Calculated properties

| Compound | Symmetry | Functional | C44 [GPa] | Hill-averaged Poisson ratio | Polycrystalline longitudinal elastic wave velocity vl [km/s] | S-wave velocity of the polycrystalline material [km/s] | Debye temperature from elastic constants [K] |
|---|---|---|---|---|---|---|---|
| BaCd2CTe | P3m1 | PBE | 26.67 | 0.291 | 3.432 | 1.863 | 207.5 |